First-principles data

r2SCAN+rVV10 gives a freestanding (001)-oriented ZrO2 thin film 6 cation layers thick, cut from the ferroelectric orthorhombic Pca2_1 phase (polar axis c, at -1.5% biaxial strain, with 1 × (OH⁻ added on the positive face and H⁺ added on the negative face) per 26 Å² cell) (remark: not checked against measurements) an effective CN in cation plane 1, counted from the surface toward which the polarization points of 5.5, an effective CN in cation plane 2, counted from the surface toward which the polarization points of 6.8, an effective CN in cation plane 3, counted from the surface toward which the polarization points of 6.8, an effective CN in cation plane 4, counted from the surface toward which the polarization points of 6.8, an effective CN in cation plane 5, counted from the surface toward which the polarization points of 6.7 and an effective CN in cation plane 6, counted from the surface toward which the polarization points of 5.8. r2SCAN+rVV10 gives a freestanding (111)-oriented HfO2 thin film 8 cation layers thick, cut from the ferroelectric orthorhombic Pca2_1 phase (polar axis c, with 4 × (O replaced by 2 F) on each face per 45 Å² cell) (remark: not checked against measurements) an effective CN in cation plane 1, counted from the surface toward which the polarization points of 6.4, an effective CN in cation plane 2, counted from the surface toward which the polarization points of 6.7, an effective CN in cation plane 3, counted from the surface toward which the polarization points of 6.7, an effective CN in cation plane 4, counted from the surface toward which the polarization points of 6.6, an effective CN in cation plane 5, counted from the surface toward which the polarization points of 6.6 and an effective CN in cation plane 6, counted from the surface toward which the polarization points of 6.7. r2SCAN+rVV10 predicts that a free-standing wurtzite (P6_3mc) AlN(0001) slab with 6 cation layers (2×2 cell, with 2 × (Cl⁻ added on the positive face and H⁺ added on the negative face) per 33 Å² cell) (remark: not checked against measurements) has an effective CN in cation plane 1, counted from the surface toward which the polarization points of 3.7, an effective CN in cation plane 2, counted from the surface toward which the polarization points of 3.8, an effective CN in cation plane 3, counted from the surface toward which the polarization points of 3.9, an effective CN in cation plane 4, counted from the surface toward which the polarization points of 3.9, an effective CN in cation plane 5, counted from the surface toward which the polarization points of 3.9 and an effective CN in cation plane 6, counted from the surface toward which the polarization points of 3.8. r2SCAN+rVV10 gives an unsupported (110) nanosheet comprising 5 cationic layers of m-Hf0.5Zr0.5O2 (P21/c) (Hf and Zr in alternate planes, bare) (remark: not checked against measurements) an effective CN in cation plane 1, counted from the surface of higher vacuum energy of 4.4, an effective CN in cation plane 2, counted from the surface of higher vacuum energy of 6.7, an effective CN in cation plane 3, counted from the surface of higher vacuum energy of 6.7, an effective CN in cation plane 4, counted from the surface of higher vacuum energy of 6.5 and an effective CN in cation plane 5, counted from the surface of higher vacuum energy of 5.3.